Rh(CH2CHCHCH2)Cp adsorbed on Rh(211) precovered with 7.3 CO per nm², 1.78 nm² cell by rev-vdW-DF2 (remark: this method missed its lab check on clean surfaces) → formation energy (against Rh(CH2CHCHCH2)Cp(g)) -3.11 eV
product complex of the gas-phase protolysis WH2Cp2 + PH3 → WH2(PH2)Cp + CpH, spin singlet by ωB97X-D3(BJ) → entropy at 298 K and 1 bar relative to the separated reactants -152.3 J/(mol K), total Hirshfeld charge on the first reactant's atoms 0.14 e
amorphous indium-zinc oxide (5:1 In:Zn), O atom (bonded to 3 In; 3.81 Å from the defect) at two interstitial H from a split H2 (charge 0; as one H on metal and a hydroxyl; the metals nearest to either H are In at 1.8 Å, Zn at 2.3 Å, Zn at 2.4 Å, In at 2.8 Å and In at 2.8 Å) by DFT (r2SCAN) (remark: such values missed their lab check; a learned potential made the glass) → quadrupole coupling C_Q of ¹⁷O 5.47 MHz, field-gradient asymmetry η 0.40
amorphous In-Ga oxide (In:Ga = 1:1), O atom (bonded to 4 In; to 3 In without the defect; 3.82 Å from the defect) at interstitial H (charge +1; as a hydroxyl; nearest metals Ga at 2.3 Å, Ga at 2.5 Å, In at 2.7 Å, In at 2.8 Å and Ga at 3.3 Å) by DFT (r2SCAN) (remark: such values missed their lab check; a learned potential made the glass; includes a lasting rearrangement of the glass; the sign means little, as η is near 1) → quadrupole coupling C_Q of ¹⁷O 2.50 MHz, field-gradient asymmetry η 0.90
amorphous MgAl2O4, reaction Mg-O + HF → Mg-F + H-O of one molecule with one Mg-O bond, at one 2.32 Å bond picked as typical, with the attacked Mg bonded to 6 O, and the leaving O to 2 Al and 2 Mg at angles of 84°, 91° and 134° to the bond by rev-vdW-DF2 on r²SCAN+rVV10 geometries (remark: the same calculation in r2SCAN+rVV10 missed its lab check on reaction energies; a learned potential made the glass; other bonds change too; the search is unsure in glasses with a metal; the molecule falls apart with no barrier) → reaction energy (from the free gas and the empty glass, negative if favourable) -0.39 eV
OH-terminated α-cristobalite SiO₂(101) bearing 4.9 single Si–OH groups per square nanometer, adsorbed product of the step O-Ni(acac)* + N2H4 → O-Ni(NHNH2)* + Hacac (earlier: Ni(acac)2 binds at O-H and loses acac as Hacac), at a coverage of 0.61/nm² by r²SCAN on r²SCAN+rVV10 geometries (remark: the product may have lower forms) → shift of the vacuum level by the adsorbate (relative to the adsorbate-free surface) -0.94 eV
RuO₄ adsorbed on θ-TaN(0001) terminated by a complete layer of NH at the sites of the next N, molecular adsorbate, areal density 1.12 nm⁻² by rev-vdW-DF2 (remark: an idealized termination; a bond of the surface opens) → shortest bond from adsorbate O to surface Ta 1.96 Å
bare (111)-oriented Al, band of the antisymmetric Mo-C stretch of C bonded to Mo and O (3 modes per cell) at the reacting site after the step Mo(CO)6 → Mo(CO)5* + CO*, cell covering 1.1 square nanometres by rev-vdW-DF2 (remark: not checked against measurements; the product may have lower forms) → infrared intensity (per cell, field normal to the surface) 0.0 km/mol